[GGA-PBEsol] CsNaI2 [P-3m1]: average electron effective mass = 0.28 m₀
[GGA-PBE] MgCd2ZnO4 [Pm], +3% uniaxial strain along [001], other dimensions held: average electron effective mass = 0.13 m₀